Calculated properties

| compound | space group | case | method | remark | result |
|---|---|---|---|---|---|
| cubic RuSi | Pm-3m, cubic | vacancy-assisted copper migration, on Ru's site, paired with a vacancy of Ru | r²SCAN | not checked against measurements; an upper bound; activation energies built on it missed their lab check | migration barrier in all three dimensions 3.72 eV; peak energy of the highest impurity–vacancy exchange step, measured from the most strongly bound impurity–vacancy pair 1.91 eV |
| HfSiO4 | I41/amd | La on Hf's site, charge 0, spin 1/2, about C1 symmetry, nucleus: O with 1 Si at 1.65 Å and 1 Hf at 2.09 Å, with the most spin | DD-PBE0 on HSE06 geometries | the defect's images may have set the spin's place | isotropic hyperfine parameter a for ¹⁷O -57.8 MHz; electron–nuclear dipolar coupling constant T for ¹⁷O (A∥ = A_iso + 2T) -93.2 MHz; CQ(¹⁷O) -9.46 MHz; ∫(ρ↑ − ρ↓) dV over the atom's Voronoi cell 0.568 electrons |
| 4H-SiC(11-20) with 0.9 HF nm⁻² adsorbed on the initially clean surface | - | 1.07 nm² cell | r2SCAN+rVV10 | this method missed its lab check on level shifts | E_vac(modified) − E_vac(unmodified), each relative to the potential deep in the slab 0.04 eV |
| rhombohedral perovskite LaAlO3 | - | rhodium at the lanthanum position, with the pure elements as reservoirs | HSE | a hybrid suits this metal reservoir poorly; not checked against measurements | formation energy E_f of the defect with charge -2 for a Fermi level at the top of the valence band 15.10 eV; formation energy E_f of the defect with charge -3 for a Fermi level at the top of the valence band 20.32 eV |
| carbon-doped GaAlAs2 (P-4m2) containing 3.4×10²⁰ cm⁻³ of substitutional C_As (1.56% of that sublattice) | - | ordered alloy, periodic array of neutral dopants, at the undoped r2SCAN lattice, no spin-orbit coupling | TASK on r2SCAN geometries | not checked against measurements | shift of the valence band maximum on doping, referenced to the host atomic cores 0.032 eV; band-unfolding weight of the VBM state 99 %; C contribution to the valence band maximum 1.0 %; conduction-band shift ΔEc relative to the undoped crystal, aligned at the host cores 0.009 eV; conduction-band-edge spectral weight after doping 98 %; C character at the bottom of the conduction band 1.1 % |
| amorphous mixed oxide of indium, gallium and zinc in the atomic proportions 1:1:4 | - | O atom (bonded to 1 In and 3 Zn; 3.74 Å from the defect) at interstitial H (charge -1; as a hydroxyl; nearest metals Zn at 2.3 Å, Zn at 2.5 Å, Zn at 2.5 Å, Zn at 2.6 Å and Zn at 2.9 Å) | r²SCAN | not checked against measurements; a learned potential made the glass; metals trap two of the electrons, and in HSE06 such forms are almost never as stable as charge +1; includes a lasting rearrangement of the glass; without the cell's charged background, about 0.2 eV higher per unit of positive charge; with the core hole its sign may differ | initial-state O 1s core-level shift (CLS) from the mean O binding energy in the defect-free film -0.09 eV; defect-induced initial-state shift in the O 1s binding energy of the same atom -0.01 eV |
| Cu2Al3 | P-3m1 | interstitial N next to a vacancy of Al, vacancy on the 1a Al site | r²SCAN | not checked against measurements; a lower pair with a displaced host atom isn't counted; only metastable, as the same atoms are lower as a pair | relative formation energy of N (most stable site = 0) under extreme Cu-rich conditions, at which a native defect forms at no energy cost 1.21 eV; relative formation energy of N (most stable site = 0) under extreme Al-rich conditions, at which a native defect forms at no energy cost 1.92 eV; formation energy relative to the most stable N site, at the midpoint of the chemical potential range 1.52 eV |
| Ce-alloyed polar Pca2₁ HfO2 with Ce on 12.5% of cation sites | - | (001) film at +2% biaxial strain, one quasi-random Hf28Ce4O64 cell, uniform polarization reversal with oxygen crossing the cation planes, through Pbcm | GGA-PBEsol | the same calculation in r2SCAN+rVV10 missed its lab check; real films switch at far lower fields | homogeneous-switching coercive field from the path's steepest slope, forward 15.8 MV/cm; intrinsic coercive field from the maximum slope of the switching path, backward 15.7 MV/cm |
| baddeleyite-type HfO2 | - | hydrogen-magnesium pair (H(i)–Mg(Hf)), net spin 1 μB at charge -2 and 0 μB at charge -3, in a metastable form at charge -2 | r²SCAN | one charge is never the lowest (negative U); the pair isn't bound at some charges; one vibration describes it poorly; the host also self-traps holes; from an extrapolated curve; such barriers missed their lab check, and real ones can be far lower | Marcus hole-capture barrier, q = -3 0.01 eV |
| amorphous In-Ga-Zn oxide (In:Ga:Zn = 5:1:6) | - | O atom (of a hydroxyl; neighbours Zn at 1.96 Å (which has 4 O), Ga at 2.15 Å (5 O), In at 2.31 Å (5 O); H at 0.991 Å; 0.99 Å from the defect) at interstitial H (charge -1; as a hydroxyl; nearest metals Ga at 2.4 Å, In at 2.5 Å, Ga at 2.5 Å, Zn at 2.6 Å and Zn at 2.6 Å) | r²SCAN | such values missed their lab check; a learned potential made the glass; it may ionize in a larger cell; metals trap two of the electrons, and in HSE06 such forms are almost never as stable as charge +1; includes a lasting rearrangement of the glass | ¹⁷O quadrupolar coupling constant C_Q -5.04 MHz; quadrupolar asymmetry 0.55 |
| 2H-phase WS2 (P63/mmc) with 6.25% substitution of Cl for S (dopant density 2.3×10²¹ cm⁻³) | - | bulk layered crystal, periodic array of neutral dopants, at the undoped r2SCAN+rVV10 lattice, site symmetry 3m, no spin-orbit coupling | TASK on r2SCAN+rVV10 geometries | not checked against measurements; another form is close in energy, and other methods may prefer it; its carriers are neither clearly free nor bound | shift of the valence band maximum on doping, referenced to the host atomic cores -0.071 eV; band-unfolding weight of the VBM state 98 %; Cl contribution to the valence band maximum 0.5 % |
| substitutional Pt replacing one Si atom at a depth of 5.1 Å beneath the Si-terminated C49-TiSi2(021) surface | - | axes a < c < b | rev-vdW-DF2 | this method missed its lab check on pure metals; the real surface would probably be partly covered by its own adatoms | Pt-for-Si substitution energy vs. solid platinum and silicon -0.24 eV |